Calculated properties

Compound & Space group & Case & Functional & Maximum dynamically screened moment of a d shell in the paramagnetic state [μB] & Largest instantaneous d-electron local moment [μB] \\
\hline
Ca$_3$Mn$_6$S$_2$I$_{16}$ & P1 & far configuration & PBEsol+DMFT & 4.860 & 4.874 \\